crystal; symmetry; case; method; largest local d moment surviving at long times in the paramagnet [μB]; maximum equal-time d-shell moment [μB]
eulytine (Bi₄Si₃O₁₂); -; Co_Bi center, site fraction 1/8; PBEsol+DMFT; 3.751; 3.780
rhombohedral Co₂AgCu₂; R3m; -; PBEsol+DMFT; 1.289; 1.756